Relaxed structures from a DFT study of interstitial F at the coincidence interface of Al3Sc(111) with N-terminated wurtzite AlN(000-1)

They can include metastable forms and reference structures, such as a clean host or a free molecule. Learned potentials proposed many of the starting structures, and made any amorphous part.

A periodic cell (Al133FN52Sc27), relaxed in r2SCAN with the first 42 atoms held:
213
Lattice="11.5584 0 0 -5.7792 10.0099 0 0.4357 -1.8215 26.6868" pbc="T T T"
Al 9.463 2.091 21.524
N 1.896 -0.734 21.646
N 5.02 0.044 21.645
N 8.093 0.797 21.587
N -0.288 1.554 21.588
N 5.932 3.157 21.632
N -2.54 3.924 21.591
N 0.586 4.606 21.641
N 3.678 5.422 21.628
N -1.651 6.96 21.646
N 4.521 8.515 21.634
N 2.839 2.342 21.706
N 6.767 6.238 21.708
N 1.432 7.695 21.701
Al 0.093 -0.245 22.242
Al 3.24 0.523 22.241
Al 6.345 1.363 22.238
Al 4.173 3.673 22.249
Al -1.172 5.153 22.244
Al 1.919 5.875 22.246
Al 4.947 6.727 22.242
Al -3.413 7.491 22.241
Al -0.34 8.261 22.237
Al 8.54 -0.987 22.253
Al 1.031 2.829 22.266
Al 7.252 4.425 22.26
Al 2.216 -0.417 24.783
Al 5.123 -0.433 24.786
Al 5.075 4.538 24.823
Al 2.209 4.629 24.821
Al -2.12 7.066 24.789
Al 3.72 7.064 24.816
Al 8.05 -0.421 24.884
Al 10.939 -0.405 24.853
Al 6.552 2.018 24.858
Al 0.74 2.106 24.886
Sc 3.612 2.074 24.883
Al 7.989 4.525 24.888
Al -0.712 4.599 24.859
Sc 6.587 7.032 24.88
Sc 0.801 7.121 24.885
Sc 9.444 2.069 24.973
Al 3.246 2.224 0.533
Al 4.684 4.72 0.516
Al 1.783 4.757 0.536
Al 0.339 7.242 0.517
Al 6.118 7.215 0.536
Al -3.978 9.748 0.531
Al -1.106 9.739 0.53
Al 1.825 9.737 0.532
Al 4.701 9.745 0.517
Sc 6.14 2.198 0.57
Al 9.043 2.221 0.571
Sc 0.378 2.256 0.576
Al 7.558 4.72 0.572
Al -1.097 4.755 0.572
Sc -2.571 7.246 0.573
Sc 3.244 7.237 0.574
Al 0.366 0.573 2.92
Sc 3.249 0.57 2.905
Al 6.145 0.563 2.902
Sc 9.041 0.559 2.908
Al -1.078 3.075 2.937
Al 1.807 3.077 2.915
Al 4.694 3.066 2.909
Al 7.588 3.065 2.929
Al -2.535 5.573 2.932
Sc 0.364 5.583 2.909
Al 3.247 5.577 2.918
Sc 6.128 5.57 2.908
Al -3.984 8.076 2.91
Al -1.091 8.078 2.907
Al 1.813 8.075 2.91
Al 4.695 8.07 2.919
Sc 0.38 8.914 5.244
Al 1.811 1.411 5.283
Al 4.713 1.414 5.254
Al 7.612 1.395 5.271
Al 10.484 1.4 5.298
Al 0.375 3.922 5.293
Sc 3.257 3.914 5.27
Al 6.146 3.924 5.273
Sc 9.039 3.913 5.321
Al -1.065 6.413 5.281
Al 1.818 6.416 5.29
Al 4.699 6.414 5.296
Al 7.575 6.412 5.276
Al -2.521 8.909 5.258
Al 3.265 8.906 5.287
Sc 6.148 8.911 5.277
Al 7.579 -0.273 7.642
Al 4.67 -0.242 7.577
Al 3.298 2.205 7.645
Sc 6.207 2.255 7.584
Sc -2.566 7.228 7.601
Al 0.355 7.243 7.631
Al 1.851 -0.214 7.663
Al 10.491 -0.235 7.664
Al 9.057 2.244 7.689
Sc 0.377 2.289 7.665
Al 1.854 4.725 7.683
Al 4.725 4.736 7.652
Al -1.075 4.754 7.702
Al 7.596 4.758 7.691
Sc 3.258 7.245 7.697
Al 6.146 7.29 7.684
Al 6.066 0.462 9.836
Al -1.204 8.204 9.773
Al 0.496 0.675 9.933
Al 4.785 2.86 9.917
Al 2.075 2.981 10.025
Al 3.349 5.517 10.046
Al -3.998 8.31 10.048
Sc 8.955 0.574 10.085
Al 7.623 3.102 10.056
Sc 0.428 5.492 10.086
Al -2.498 5.62 10.087
Sc 6.206 5.653 10.095
Al 1.715 8.05 10.068
Al 4.691 8.156 10.052
Al -1.086 3.08 10.151
Sc 3.126 0.542 11.968
Sc 0.068 -0.572 12.327
Al 6.413 1.61 12.339
Al 0.809 2.663 12.348
Sc 3.871 3.809 12.3
Sc -0.219 8.023 12.294
Al 9.318 2.224 12.442
Al 7.411 4.415 12.442
Al -1.3 5.017 12.442
Al 1.99 6.149 12.436
Al 4.758 6.617 12.43
Al -3.251 7.291 12.375
Al 2.936 8.857 12.442
F 5.159 0.059 12.529
N 3.181 0.541 14.201
N 6.382 1.366 14.301
N 0.963 2.849 14.29
N -3.464 7.444 14.308
N 0.098 -0.252 14.393
N 9.445 2.072 14.365
N 4.091 3.623 14.365
N 7.224 4.413 14.371
N -1.213 5.138 14.374
N 1.887 5.923 14.378
N 4.992 6.695 14.376
N -0.327 8.199 14.393
N 2.767 9.02 14.388
Al 1.908 -0.745 14.831
Al 4.993 0.039 14.75
Al 2.756 2.305 14.813
Al 8.114 0.804 14.884
Al -0.347 1.548 14.875
Al 5.882 3.13 14.857
Al -2.559 3.869 14.887
Al 0.563 4.641 14.863
Al 3.658 5.418 14.899
Al 6.762 6.196 14.872
Al -1.67 6.942 14.868
Al 1.442 7.721 14.895
Al 4.537 8.482 14.903
N 1.911 -0.75 16.744
N 4.996 0.046 16.701
N 2.772 2.322 16.728
N 8.117 0.806 16.811
N -0.339 1.572 16.802
N 5.889 3.119 16.762
N -2.555 3.869 16.814
N 0.567 4.637 16.768
N 3.666 5.418 16.796
N 6.776 6.201 16.772
N -1.678 6.952 16.771
N 1.445 7.721 16.788
N 4.549 8.489 16.796
Al 8.55 -1.015 17.307
Al 0.127 -0.249 17.272
Al 3.231 0.541 17.281
Al 6.311 1.322 17.275
Al 9.449 2.082 17.347
Al 1.024 2.85 17.294
Al 4.104 3.611 17.283
Al 7.209 4.41 17.294
Al -1.204 5.169 17.291
Al 1.888 5.93 17.314
Al 5.003 6.697 17.319
Al -3.444 7.469 17.308
Al -0.34 8.256 17.265
N 8.539 -1.025 19.204
N 0.131 -0.256 19.178
N 3.229 0.545 19.196
N 6.308 1.324 19.178
N 1.052 2.848 19.194
N 4.12 3.619 19.195
N 7.211 4.433 19.196
N -1.19 5.185 19.19
N 1.889 5.926 19.214
N 5.002 6.707 19.217
N -3.439 7.472 19.213
N -0.331 8.257 19.19
N 9.457 2.086 19.339
Al 1.905 -0.746 19.742
Al 4.997 0.033 19.741
Al 8.036 0.736 19.683
Al -0.219 1.534 19.683
Al 5.897 3.131 19.737
Al -2.571 3.991 19.685
Al 0.578 4.634 19.748
Al 3.671 5.416 19.735
Al -1.653 6.975 19.739
Al 4.546 8.498 19.74
Al 2.822 2.339 19.771
Al 6.768 6.221 19.776
Al 1.429 7.704 19.764

A periodic cell (Al133FN52Sc27), relaxed in r2SCAN with the first 42 atoms held:
213
Lattice="11.5584 0 0 -5.7792 10.0099 0 0.4357 -1.8215 26.6868" pbc="T T T"
Al 9.463 2.091 21.524
N 1.896 -0.734 21.646
N 5.02 0.044 21.645
N 8.093 0.797 21.587
N -0.288 1.554 21.588
N 5.932 3.157 21.632
N -2.54 3.924 21.591
N 0.586 4.606 21.641
N 3.678 5.422 21.628
N -1.651 6.96 21.646
N 4.521 8.515 21.634
N 2.839 2.342 21.706
N 6.767 6.238 21.708
N 1.432 7.695 21.701
Al 0.093 -0.245 22.242
Al 3.24 0.523 22.241
Al 6.345 1.363 22.238
Al 4.173 3.673 22.249
Al -1.172 5.153 22.244
Al 1.919 5.875 22.246
Al 4.947 6.727 22.242
Al -3.413 7.491 22.241
Al -0.34 8.261 22.237
Al 8.54 -0.987 22.253
Al 1.031 2.829 22.266
Al 7.252 4.425 22.26
Al 2.216 -0.417 24.783
Al 5.123 -0.433 24.786
Al 5.075 4.538 24.823
Al 2.209 4.629 24.821
Al -2.12 7.066 24.789
Al 3.72 7.064 24.816
Al 8.05 -0.421 24.884
Al 10.939 -0.405 24.853
Al 6.552 2.018 24.858
Al 0.74 2.106 24.886
Sc 3.612 2.074 24.883
Al 7.989 4.525 24.888
Al -0.712 4.599 24.859
Sc 6.587 7.032 24.88
Sc 0.801 7.121 24.885
Sc 9.444 2.069 24.973
Al 3.223 2.222 0.531
Al 4.662 4.72 0.517
Al 1.759 4.758 0.534
Al 0.315 7.243 0.519
Al 6.093 7.214 0.536
Al -4.001 9.746 0.532
Al -1.128 9.737 0.531
Al 1.8 9.737 0.535
Al 4.678 9.743 0.516
Sc 6.116 2.196 0.57
Al 9.018 2.221 0.571
Sc 0.353 2.255 0.571
Al 7.533 4.719 0.57
Al -1.121 4.756 0.573
Sc -2.595 7.246 0.579
Sc 3.218 7.238 0.574
Al 0.321 0.567 2.91
Sc 3.206 0.566 2.905
Al 6.101 0.558 2.909
Sc 8.995 0.558 2.908
Al -1.125 3.075 2.931
Al 1.764 3.078 2.902
Al 4.653 3.062 2.906
Al 7.543 3.064 2.931
Al -2.579 5.575 2.938
Sc 0.319 5.587 2.909
Al 3.204 5.579 2.912
Sc 6.086 5.571 2.91
Al -4.023 8.073 2.917
Al -1.135 8.078 2.921
Al 1.768 8.076 2.921
Al 4.65 8.07 2.918
Sc 3.192 3.918 5.245
Al 1.74 1.411 5.253
Al 4.646 1.408 5.258
Al 7.539 1.391 5.274
Al 10.41 1.396 5.275
Al 0.308 3.931 5.272
Al 6.081 3.918 5.281
Sc 8.973 3.908 5.322
Al -1.133 6.416 5.296
Al 1.755 6.421 5.289
Al 4.636 6.414 5.29
Al 7.517 6.411 5.297
Al -2.584 8.91 5.284
Sc 0.31 8.915 5.277
Al 3.198 8.909 5.297
Sc 6.083 8.909 5.273
Al 1.762 -0.209 7.65
Al 3.191 2.201 7.577
Sc 6.121 2.208 7.596
Sc 0.263 2.283 7.586
Al 1.766 4.733 7.643
Al 4.652 4.732 7.632
Al 4.581 -0.254 7.662
Al 7.492 -0.288 7.684
Al 10.416 -0.241 7.656
Al 8.958 2.232 7.691
Al 7.52 4.736 7.706
Al -1.152 4.757 7.691
Sc -2.63 7.228 7.668
Al 0.279 7.238 7.663
Sc 3.195 7.242 7.7
Al 6.08 7.286 7.686
Al 4.588 2.901 9.765
Al 1.881 3.059 9.841
Al 0.442 0.747 9.922
Al -1.3 8.139 9.937
Al 1.691 8.028 10.046
Al -4.086 8.353 10.023
Al 5.895 0.437 10.054
Sc 8.874 0.579 10.1
Al -1.187 3.085 10.06
Al 7.471 3.062 10.083
Sc 0.34 5.506 10.083
Al 3.269 5.5 10.079
Sc 6.132 5.667 10.091
Al 4.647 8.188 10.051
Al -2.584 5.561 10.153
Sc 3.297 0.46 11.972
Sc 0.087 -0.518 12.314
Al 0.718 2.742 12.339
Sc 4.288 3.825 12.297
Al -3.182 7.396 12.331
Sc 0.013 8.392 12.314
Al 6.434 1.564 12.397
Al 7.416 4.385 12.443
Al -1.259 4.957 12.436
Al 1.959 6.162 12.43
Al 4.784 6.692 12.435
Al 2.99 8.858 12.443
Al 9.36 2.216 12.454
F 2.712 2.462 12.533
N 3.27 0.501 14.201
N 6.402 1.31 14.339
N 0.953 2.852 14.297
N -3.408 7.442 14.266
N 0.144 -0.244 14.389
N 9.457 2.065 14.385
N 4.171 3.653 14.397
N 7.266 4.413 14.374
N -1.192 5.159 14.356
N 1.917 5.919 14.366
N 5.028 6.701 14.376
N -0.283 8.245 14.369
N 2.809 9.015 14.398
Al 2.8 2.323 14.744
Al 1.957 -0.749 14.818
Al 5.021 0.04 14.831
Al -1.622 6.962 14.849
Al 8.148 0.786 14.906
Al -0.324 1.553 14.882
Al 5.932 3.12 14.871
Al -2.524 3.873 14.888
Al 0.584 4.642 14.859
Al 3.693 5.421 14.902
Al 6.805 6.199 14.857
Al 1.484 7.718 14.896
Al 4.581 8.487 14.901
N 1.937 -0.752 16.735
N 5.02 0.043 16.745
N 2.796 2.322 16.693
N 8.142 0.801 16.829
N -0.318 1.569 16.809
N 5.927 3.114 16.773
N -2.526 3.873 16.816
N 0.587 4.642 16.765
N 3.687 5.425 16.799
N 6.807 6.207 16.761
N -1.646 6.961 16.756
N 1.465 7.72 16.787
N 4.576 8.49 16.795
Al 8.576 -1.02 17.31
Al 0.152 -0.249 17.271
Al 3.244 0.549 17.281
Al 6.34 1.322 17.294
Al 1.05 2.85 17.279
Al 4.126 3.609 17.264
Al 7.237 4.414 17.294
Al -1.181 5.175 17.29
Al 1.909 5.928 17.315
Al 5.029 6.699 17.315
Al -3.416 7.473 17.304
Al -0.314 8.252 17.285
Al 9.473 2.083 17.351
N 8.553 -1.029 19.206
N 0.145 -0.256 19.178
N 3.237 0.549 19.196
N 6.322 1.325 19.19
N 1.066 2.85 19.186
N 4.132 3.618 19.185
N 7.225 4.437 19.195
N -1.178 5.188 19.188
N 1.902 5.926 19.214
N 5.018 6.707 19.215
N -3.423 7.473 19.21
N -0.316 8.254 19.201
N 9.468 2.088 19.342
Al 1.916 -0.744 19.743
Al 5.006 0.035 19.741
Al 8.05 0.733 19.683
Al -0.207 1.536 19.68
Al 5.908 3.134 19.735
Al -2.559 3.992 19.684
Al 0.589 4.634 19.746
Al 3.685 5.414 19.731
Al -1.641 6.974 19.743
Al 4.56 8.497 19.74
Al 2.832 2.342 19.77
Al 6.781 6.223 19.776
Al 1.443 7.702 19.769

A periodic cell (Al133FN52Sc27), relaxed in r2SCAN with the first 42 atoms held:
213
Lattice="11.5584 0 0 -5.7792 10.0099 0 0.4357 -1.8215 26.6868" pbc="T T T"
Al 9.463 2.091 21.524
N 1.896 -0.734 21.646
N 5.02 0.044 21.645
N 8.093 0.797 21.587
N -0.288 1.554 21.588
N 5.932 3.157 21.632
N -2.54 3.924 21.591
N 0.586 4.606 21.641
N 3.678 5.422 21.628
N -1.651 6.96 21.646
N 4.521 8.515 21.634
N 2.839 2.342 21.706
N 6.767 6.238 21.708
N 1.432 7.695 21.701
Al 0.093 -0.245 22.242
Al 3.24 0.523 22.241
Al 6.345 1.363 22.238
Al 4.173 3.673 22.249
Al -1.172 5.153 22.244
Al 1.919 5.875 22.246
Al 4.947 6.727 22.242
Al -3.413 7.491 22.241
Al -0.34 8.261 22.237
Al 8.54 -0.987 22.253
Al 1.031 2.829 22.266
Al 7.252 4.425 22.26
Al 2.216 -0.417 24.783
Al 5.123 -0.433 24.786
Al 5.075 4.538 24.823
Al 2.209 4.629 24.821
Al -2.12 7.066 24.789
Al 3.72 7.064 24.816
Al 8.05 -0.421 24.884
Al 10.939 -0.405 24.853
Al 6.552 2.018 24.858
Al 0.74 2.106 24.886
Sc 3.612 2.074 24.883
Al 7.989 4.525 24.888
Al -0.712 4.599 24.859
Sc 6.587 7.032 24.88
Sc 0.801 7.121 24.885
Sc 9.444 2.069 24.973
Al 3.224 2.213 0.533
Al 1.762 4.747 0.536
Al 4.664 4.71 0.519
Al 0.317 7.235 0.52
Al 6.095 7.205 0.535
Al -3.999 9.737 0.534
Al -1.126 9.728 0.533
Al 1.801 9.727 0.537
Al 4.679 9.734 0.518
Sc 0.355 2.245 0.576
Sc 6.117 2.187 0.574
Al 9.019 2.212 0.572
Al -1.119 4.746 0.575
Al 7.536 4.709 0.571
Sc -2.593 7.236 0.578
Sc 3.22 7.227 0.574
Sc 3.208 0.55 2.91
Al 6.102 0.542 2.915
Sc 8.998 0.541 2.912
Al 0.325 0.553 2.916
Al 4.656 3.044 2.914
Al 7.545 3.046 2.936
Al -1.12 3.057 2.938
Al 1.767 3.058 2.911
Al -2.576 5.558 2.94
Sc 0.321 5.566 2.912
Al 3.207 5.559 2.917
Sc 6.09 5.552 2.909
Al -4.02 8.055 2.914
Al -1.131 8.059 2.921
Al 1.768 8.058 2.92
Al 4.654 8.051 2.917
Al 1.748 1.384 5.275
Al 4.649 1.38 5.274
Al 7.542 1.367 5.283
Al 10.423 1.374 5.291
Al 0.314 3.899 5.287
Sc 3.194 3.885 5.26
Al 6.085 3.886 5.285
Sc 8.98 3.884 5.324
Al -1.13 6.387 5.3
Al 1.753 6.387 5.291
Al 4.639 6.386 5.285
Al 7.523 6.385 5.292
Al -2.582 8.879 5.286
Sc 0.315 8.886 5.275
Al 3.202 8.882 5.288
Sc 6.086 8.883 5.267
Al 1.771 -0.254 7.647
Al 4.579 -0.294 7.648
Al 10.426 -0.265 7.647
Al 3.21 2.168 7.633
Sc 6.121 2.178 7.632
Sc 0.298 2.269 7.637
Al 4.65 4.698 7.617
Al 7.492 -0.318 7.681
Al 8.975 2.207 7.69
Al -1.148 4.72 7.705
Al 1.778 4.702 7.664
Al 7.518 4.7 7.682
Sc -2.639 7.178 7.679
Al 0.271 7.205 7.66
Sc 3.188 7.223 7.669
Al 6.072 7.257 7.671
Al 0.421 0.643 9.867
Al 4.644 2.849 9.876
Al -1.303 8.114 9.921
Al 5.901 0.381 10.018
Al 1.971 2.968 10.025
Al 3.232 5.519 9.996
Sc 6.082 5.57 10.013
Al 1.688 7.999 10.036
Al 4.649 8.128 10.04
Al -4.117 8.272 10.034
Sc 8.882 0.537 10.081
Al 7.497 3.014 10.072
Al -1.165 3.052 10.094
Sc 0.343 5.474 10.085
Al -2.613 5.54 10.207
Sc 3.237 0.565 11.975
F 5.75 5.243 12.21
Sc 0.052 -0.484 12.314
Al 6.429 1.568 12.334
Sc 3.826 3.873 12.257
Al -3.047 7.497 12.325
Sc -0.002 8.414 12.3
Al 0.759 2.677 12.374
Al 7.608 4.226 12.432
Al -1.226 4.936 12.44
Al 1.933 6.198 12.43
Al 9.5 2.106 12.471
Al 4.605 6.783 12.461
Al 2.945 8.942 12.463
N 3.254 0.558 14.161
N -3.397 7.459 14.245
N 6.386 1.346 14.291
N 1.009 2.864 14.317
N 4.117 3.651 14.333
N 7.277 4.41 14.32
N 8.571 -0.967 14.422
N 0.146 -0.239 14.399
N 9.475 2.063 14.411
N -1.178 5.157 14.361
N 1.898 5.946 14.384
N 5.022 6.719 14.354
N -0.294 8.271 14.364
Al 1.953 -0.735 14.803
Al 5.016 0.071 14.807
Al 2.798 2.332 14.803
Al 5.905 3.145 14.826
Al 6.81 6.207 14.826
Al -1.614 6.967 14.842
Al 8.134 0.814 14.907
Al -0.304 1.556 14.885
Al -2.514 3.873 14.887
Al 0.595 4.654 14.869
Al 3.677 5.439 14.889
Al 1.47 7.743 14.897
Al 4.574 8.506 14.9
N 1.945 -0.741 16.723
N 5.015 0.06 16.725
N 2.804 2.329 16.72
N 5.914 3.133 16.738
N 6.809 6.212 16.734
N -1.645 6.969 16.749
N 8.13 0.819 16.827
N -0.31 1.578 16.812
N -2.53 3.882 16.81
N 0.588 4.647 16.773
N 3.689 5.43 16.785
N 1.458 7.733 16.789
N 4.574 8.498 16.793
Al 8.571 -1.006 17.304
Al 0.154 -0.243 17.267
Al 3.247 0.552 17.292
Al 6.332 1.341 17.287
Al 9.473 2.091 17.345
Al 1.049 2.859 17.291
Al 4.129 3.623 17.277
Al 7.233 4.422 17.283
Al -1.182 5.183 17.289
Al 1.908 5.94 17.312
Al 5.031 6.706 17.305
Al -3.415 7.478 17.293
Al -0.318 8.265 17.28
N 8.552 -1.021 19.202
N 0.147 -0.253 19.174
N 3.237 0.551 19.199
N 6.317 1.335 19.183
N 1.067 2.854 19.192
N 4.134 3.626 19.188
N 7.223 4.441 19.186
N -1.18 5.194 19.187
N 1.904 5.932 19.211
N 5.019 6.71 19.207
N -3.426 7.476 19.201
N -0.319 8.262 19.196
N 9.468 2.092 19.338
Al 1.915 -0.743 19.745
Al 5.006 0.04 19.745
Al 8.047 0.74 19.681
Al -0.208 1.538 19.681
Al 5.908 3.14 19.741
Al -2.56 3.996 19.684
Al 0.589 4.64 19.748
Al 3.685 5.422 19.734
Al -1.643 6.98 19.743
Al 4.559 8.502 19.738
Al 2.833 2.346 19.774
Al 6.78 6.226 19.776
Al 1.442 7.708 19.767

A periodic cell (Al133FN52Sc27), relaxed in r2SCAN with the first 42 atoms held:
213
Lattice="11.5584 0 0 -5.7792 10.0099 0 0.4357 -1.8215 26.6868" pbc="T T T"
Al 9.463 2.091 21.524
N 1.896 -0.734 21.646
N 5.02 0.044 21.645
N 8.093 0.797 21.587
N -0.288 1.554 21.588
N 5.932 3.157 21.632
N -2.54 3.924 21.591
N 0.586 4.606 21.641
N 3.678 5.422 21.628
N -1.651 6.96 21.646
N 4.521 8.515 21.634
N 2.839 2.342 21.706
N 6.767 6.238 21.708
N 1.432 7.695 21.701
Al 0.093 -0.245 22.242
Al 3.24 0.523 22.241
Al 6.345 1.363 22.238
Al 4.173 3.673 22.249
Al -1.172 5.153 22.244
Al 1.919 5.875 22.246
Al 4.947 6.727 22.242
Al -3.413 7.491 22.241
Al -0.34 8.261 22.237
Al 8.54 -0.987 22.253
Al 1.031 2.829 22.266
Al 7.252 4.425 22.26
Al 2.216 -0.417 24.783
Al 5.123 -0.433 24.786
Al 5.075 4.538 24.823
Al 2.209 4.629 24.821
Al -2.12 7.066 24.789
Al 3.72 7.064 24.816
Al 8.05 -0.421 24.884
Al 10.939 -0.405 24.853
Al 6.552 2.018 24.858
Al 0.74 2.106 24.886
Sc 3.612 2.074 24.883
Al 7.989 4.525 24.888
Al -0.712 4.599 24.859
Sc 6.587 7.032 24.88
Sc 0.801 7.121 24.885
Sc 9.444 2.069 24.973
Al 3.238 2.227 0.534
Al 4.676 4.723 0.519
Al 1.775 4.76 0.536
Al 0.331 7.247 0.52
Al 6.109 7.219 0.538
Al -1.113 9.743 0.532
Al 1.815 9.741 0.534
Al 4.694 9.748 0.519
Al -3.986 9.751 0.534
Sc 6.132 2.202 0.574
Al 9.034 2.225 0.573
Sc 0.369 2.258 0.577
Al 7.55 4.723 0.573
Al -1.106 4.759 0.573
Sc 3.235 7.241 0.574
Sc -2.58 7.25 0.577
Al 0.351 0.58 2.921
Sc 3.235 0.577 2.91
Al 6.129 0.57 2.911
Sc 9.023 0.568 2.911
Al -1.093 3.081 2.94
Al 1.792 3.084 2.913
Al 4.681 3.071 2.915
Al 7.572 3.071 2.937
Al -2.55 5.581 2.938
Sc 0.348 5.589 2.909
Al 3.231 5.584 2.918
Sc 6.114 5.576 2.913
Al -3.997 8.084 2.916
Al -1.106 8.085 2.915
Al 1.797 8.082 2.917
Al 4.68 8.079 2.919
Al 1.784 1.425 5.285
Al 4.689 1.421 5.276
Al 7.583 1.406 5.286
Al 10.461 1.412 5.301
Al 0.353 3.93 5.291
Sc 3.235 3.924 5.264
Al 6.123 3.923 5.289
Sc 9.016 3.92 5.323
Al -1.092 6.425 5.285
Al 1.795 6.427 5.287
Al 4.676 6.425 5.288
Al 7.556 6.422 5.286
Al -2.544 8.923 5.274
Sc 0.354 8.929 5.261
Al 3.24 8.925 5.29
Sc 6.124 8.921 5.277
Al 4.637 -0.24 7.634
Al 3.258 2.22 7.642
Sc 6.181 2.232 7.633
Al 4.702 4.74 7.642
Sc -2.589 7.243 7.636
Al 0.329 7.261 7.618
Al 7.549 -0.265 7.663
Al 1.821 -0.193 7.653
Al 10.471 -0.212 7.663
Sc 0.343 2.322 7.678
Al 9.027 2.258 7.704
Al 1.835 4.747 7.669
Al -1.102 4.773 7.68
Al 7.568 4.757 7.69
Sc 3.248 7.261 7.67
Al 6.123 7.304 7.682
Al 0.48 0.693 9.922
Al 4.708 2.934 9.857
Al -1.273 8.186 9.883
Al 5.95 0.434 10.023
Al 2.025 3.05 10.038
Al 3.299 5.544 10.035
Sc 0.369 5.583 10.011
Al 1.75 8.074 9.995
Al 4.671 8.173 10.043
Al -4.041 8.333 10.019
Sc 8.931 0.588 10.087
Al 7.588 3.099 10.088
Al -2.551 5.624 10.079
Sc 6.169 5.667 10.077
Al -1.088 3.114 10.204
Sc 3.243 0.545 11.975
F 0.252 6.024 12.21
Sc 0.096 -0.573 12.315
Al 0.828 2.507 12.343
Sc 3.925 3.822 12.302
Al -3.233 7.296 12.316
Sc 0.034 8.393 12.256
Al 6.335 1.615 12.375
Al 9.281 2.204 12.446
Al -1.534 4.921 12.433
Al 4.852 6.614 12.449
Al 2.985 8.869 12.441
Al 7.241 4.345 12.46
Al 2.158 6.258 12.46
N 3.237 0.528 14.161
N 6.363 1.312 14.321
N 0.971 2.832 14.268
N -1.223 5.128 14.323
N -3.427 7.439 14.263
N -0.303 8.245 14.331
N 0.126 -0.255 14.388
N 9.434 2.061 14.37
N 4.092 3.621 14.376
N 7.213 4.399 14.397
N 1.903 5.922 14.353
N 5.024 6.696 14.399
N 2.797 9.022 14.404
Al 1.936 -0.755 14.809
Al 5.001 0.035 14.807
Al 2.77 2.303 14.799
Al 0.566 4.633 14.832
Al -1.636 6.952 14.824
Al 8.117 0.787 14.895
Al -0.348 1.54 14.868
Al 5.873 3.111 14.858
Al -2.566 3.859 14.887
Al 3.676 5.417 14.898
Al 6.792 6.195 14.872
Al 1.464 7.727 14.883
Al 4.565 8.482 14.905
N 1.928 -0.754 16.726
N 4.998 0.035 16.726
N 2.776 2.31 16.715
N 0.571 4.633 16.741
N -1.656 6.953 16.736
N 8.12 0.803 16.819
N -0.334 1.567 16.794
N 5.892 3.108 16.765
N -2.546 3.867 16.81
N 3.673 5.416 16.794
N 6.798 6.204 16.771
N 1.448 7.718 16.775
N 4.562 8.488 16.798
Al 8.56 -1.02 17.303
Al 0.139 -0.252 17.266
Al 3.232 0.537 17.292
Al 6.318 1.318 17.287
Al 9.455 2.079 17.346
Al 1.027 2.847 17.283
Al 4.107 3.606 17.279
Al 7.215 4.406 17.289
Al -1.196 5.168 17.28
Al 1.893 5.925 17.305
Al 5.016 6.696 17.314
Al -3.423 7.468 17.3
Al -0.33 8.246 17.278
N 8.543 -1.03 19.201
N 0.139 -0.257 19.173
N 3.23 0.544 19.199
N 6.311 1.321 19.184
N 1.055 2.849 19.185
N 4.121 3.617 19.191
N 7.215 4.431 19.191
N -1.186 5.186 19.18
N 1.892 5.923 19.206
N 5.009 6.704 19.213
N -3.428 7.471 19.206
N -0.325 8.251 19.194
N 9.461 2.084 19.337
Al 1.909 -0.748 19.746
Al 5 0.031 19.744
Al 8.041 0.732 19.683
Al -0.215 1.532 19.683
Al 5.9 3.131 19.738
Al -2.567 3.99 19.683
Al 0.58 4.633 19.748
Al 3.675 5.414 19.733
Al -1.648 6.972 19.744
Al 4.552 8.496 19.738
Al 2.823 2.34 19.774
Al 6.774 6.219 19.774
Al 1.435 7.7 19.767
